Q: What does r2SCAN-D4//ωB97X-D3(BJ) give for the gas-phase ion-pair dissociation e⁻ + MoH4 → MoH3⁺ (rearranged) + H⁻ + e⁻ (remark: not checked against measurements)?
A: The thermodynamic energy threshold E_thr at 0 K is 9.54 eV.

Task: estimate the r2SCAN+rVV10 result for HfCl4 adsorbed on a full inhibitor layer of benzenethiol (bound by PhSH + NH2* → C6H5S* + NH3; 3.4 per nm²) on amorphous Si3N4 with 4.3 NH2 and 4.3 NH per nm² (1.16 nm² cell) (remark: one patch of a glass that a learned potential made; the slab has a lower form).
Answer: minimum Hf(molecule)–C(inhibitor) distance 3.42 Å, vertical position of the precursor's Hf atom relative to the topmost non-hydrogen atom of the unperturbed layer, positive above 1.3 Å and total Bader charge of the adsorbed molecule -0.02 e

Task: estimate the r2SCAN result for the Σ51 (117)[1-10] symmetric tilt grain boundary in diamond-cubic Ge (remark: from thin grains and few k-points, so it can be tenths of an eV off; may depend on the cell's size).
Answer: highest occupied level relative to the bulk VBM -0.28 eV and lowest unoccupied level relative to the bulk conduction band minimum -0.09 eV

Q: What does transition-state theory on optB88-vdW//r2SCAN+rVV10 (no better than guessing on published processes) give for the initial uptake of MoCl5 after the inhibitor pyridine (100 Pa; a full layer wherever it stays) on bare C54-TiSi2(001) substrate against an amorphous SiO2 substrate with 4.1 × 10¹⁴ OH/cm² (precursor partial pressure 10 Pa) (remark: r2SCAN+rVV10 missed its lab check on sticking probabilities; first steps on ideal surfaces, not a film's selectivity; one patch of a glass that a learned potential made; the slab has a lower form; this approach missed its lab check on selectivity; uptake on SiO2 may be too low; uptake on TiSi2(001) is rough)?
A: The base-10 logarithm of the TiSi2(001)-to-SiO2 uptake rate ratio at 250 °C is 0.0.